First-principles data

formula  symmetry  case  theory  remark  result
substitutional Ru at a site 4.4 Å below the Mo(110) surface  -  -  r2SCAN+rVV10 on rescaled rev-vdW-DF2 geometries  the same calculation in rev-vdW-DF2 missed its lab check on pure metals  formation energy of substitutional Ru on the Mo site (referenced to the elemental solids) 0.62 eV
the reaction COOH* → CO2* + H* on Al-terminated Al3Ta(110)  -  -  r2SCAN+rVV10//rev-vdW-DF2  not checked against measurements  reaction energy relative to isolated adsorbed species, without coadsorbate interactions -0.08 eV
bare TiN(100) slab  -  bis(tert-butylimido)bis(dimethylamido)molybdenum adsorbed on a full inhibitor layer of butanal (bound by butanal → C4H7O* + ½ H2; 5.6 per nm²), cell footprint 1.78 nm²  r2SCAN+rVV10  not checked against measurements; its electronic state is in doubt  molecular adsorption energy (negative if bound) -0.67 eV
coherent epitaxial Pt film on Ti(0001)  -  1 ML coverage  r2SCAN+rVV10  the slab's magnetism may be an artefact  workfunction 4.31 eV; min. distance, first deposited layer to substrate titanium atoms 2.61 Å; abs(ms) per atom in the topmost layer, Hirshfeld partitioning 0.00 Bohr magnetons; top-layer d-band center, εd − EF -2.89 eV
the reaction SiClF3* → SiClF2* + F* on Si-terminated PtSi(011) (axes b < a < c)  -  -  rev-vdW-DF2  -  dTS(Si-F), breaking bond 1.78 Å; magnitude of the imaginary frequency at the transition state in the rigid-slab approximation 157 cm^-1; net Bader charge of the adsorbate at the transition state -0.47 e; ZPE correction to the forward barrier -0.05 eV
a 2-atom Co cluster on bare MgO(100)  -  lowest form found, unreacted with the surface  r2SCAN+rVV10  this method missed its lab check; the reference is hcp Co, though this method puts fcc lower  energy per metal atom referenced to the bulk phase of the metal 2.84 eV
IrAl3  No. 194  -  DFT (PBEsol)  not checked against measurements; the lattice has imaginary phonons at 295 K in one or more functionals  spin-summed Fermi surface area 12.9 Å⁻²; vF (Fermi-surface average) 6.48 ×10⁵ m/s; N(EF) 0.250 states/(eV atom)
pseudomorphic V on bare TiN(111), ending in Ti  -  -  r2SCAN+rVV10  this method missed its lab check on wetting; the slab's magnetism may be an artefact  energy per atom to add ML 1, referenced to strain-free bulk metal (negative if wetting) 0.22 eV; film growth energy per atom for monolayer 2, referenced to the relaxed bulk metal 0.15 eV; film growth energy per atom for monolayer 3, referenced to the relaxed bulk metal 0.30 eV; change in surface free energy from the first ML at 0 K, with the metal chemical potential set to the bulk metal 0.46 J/m2; −E_ads per atom for the first monolayer, relative to free atoms (positive = bound) 4.69 eV
AlN  -  O–Ge complex (O_N–Ge_Al), minimum-energy configuration at every charge state  HSE06 hybrid DFT  the pair may not be bound; not checked against measurements  relaxation volume of the defect with charge +2, electron chemical potential at the VBM 1.0 Å³; V_rel (q = +2, EF = CBM) 15.0 Å³; formation energy shift per percent of tensile biaxial (001) strain, q = +2, at EF = EV 187 meV/%; strain derivative of the defect formation energy under uniaxial tension along [100], charge state +2, Fermi level at the VBM 66 meV/%
single In atom on freestanding pristine monolayer HfSe2 in the 1T phase  -  -  r2SCAN+rVV10  this method missed its lab check  adsorption energy at the most stable site, relative to the isolated atom (positive = bound) 2.17 eV; adsorption energy at the most stable site relative to bulk In, negative if more stable than the bulk 0.47 eV
non-crystalline In–Ga–Zn oxide with [In]:[Ga]:[Zn] = 4:2:3  -  Zn atom (bonded to 4 O; 3.99 Å from the defect) at an O vacancy (charge 0; the missing O was bonded to 1 In, 1 Ga and 1 Zn; nearest metals Ga at 1.6 Å, Zn at 1.7 Å, In at 2.3 Å, In at 3.0 Å and Zn at 3.1 Å)  r2SCAN meta-GGA  such values missed their lab check; a learned potential made the glass  C_Q(⁶⁷Zn) 15.7 MHz; EFG asymmetry parameter η 0.65
polar orthorhombic (Pca21) HfO2 with Al on 12.5% of the cation sites and compensating vacancies on 3.12% of the O sites  -  stress-free, one quasi-random Hf28Al4O62 cell, uniform polarization reversal with oxygen crossing the cation planes, through Pbcm  r2SCAN+rVV10  a more distorted form of the stress-free polar phase is lower  volume per cation site (TS) 31.52 Å³; calculated E_gap (at the transition state) 3.8 eV
outward diffusion of F at the Al/Co-terminated CoAl(110) surface  -  1.5 F atoms/nm², from its most stable site up to 2.15 Å deep to that on the surface  RPBE + harmonic transition-state theory on rescaled rev-vdW-DF2 geometries and vibrations  not checked against measurements  rate constant at 200 °C expressed as log₁₀(k/s⁻¹) 12.7; rate constant at 300 °C expressed as log₁₀(k/s⁻¹) 12.8; rate constant at 400 °C expressed as log₁₀(k/s⁻¹) 12.8
amorphous Al2O3 film with Mo(110) top and bottom electrodes and 6.2 × 10¹⁴ cm⁻² of extra oxygen  -  O atom (bonded to 2 Al at 1.73 to 1.84 Å and 1 Mg at 1.93 Å; bonded to the added Mg; 3.8 Å into the amorphous Al2O3 from the electrode's outer plane) at Mg on Al's site (2.5 Å into the amorphous Al2O3 from the electrode's outer plane) in a stack  PBEsol ΔSCF on r2SCAN geometries  atoms' shifts narrowly missed their lab check; one small model of the interface; the stack has a lower, rebuilt form; the oxide's binding energies are probably too high  O 1s binding energy relative to the Fermi level, calibrated to one measured line 530.98 eV
amorphous InGaZnO4 capped with amorphous Al2O3  -  O atom (bonded to 1 Ga at 1.91 Å, 2 Zn at 2.02 to 2.27 Å and 1 In at 2.25 Å; 2.4 Å from the defect's centre; 5.1 Å into the amorphous InGaZnO4 from the interface) at an O vacancy (charge 0; 6.4 Å into the amorphous InGaZnO4 from the interface) in a stack  r2SCAN ΔSCF on HSE06 geometries  atoms' shifts narrowly missed their lab check; one small model of the interface  EB(O 1s, with defect) − EB(O 1s, same atom without defect) 0.66 eV
(Sc + V)-doped rutile TiO2 (8-f.u. cell, Ti sites substituted with 1 Sc and 1 V)  -  configuration: lowest energy found, geometry: stress-free, space group: P1, axes: ideal rutile with a ≤ b, single domain, 0 K, fixed strain  DFT (PBEsol)  the same calculation in r2SCAN+rVV10 missed its lab check; the cell is polar, so this may be a frozen ferroelectric's response; undoped rutile TiO2 comes out much too soft  differential permittivity along c averaged over fields from −1 to +1 MV/cm 80.1; field-induced polarisation along c at 1 MV/cm, stiffer sense 6.99 μC/cm²; stored energy density U for a 1 MV/cm field in the less polarizable sense of the c axis 3.46 J/cm³; electric polarisation induced by a 1 MV/cm field in the more polarisable sense of the c axis 7.02 μC/cm²; volumetric energy density stored on charging to 1 MV/cm along c with the softer bias polarity 3.48 J/cm³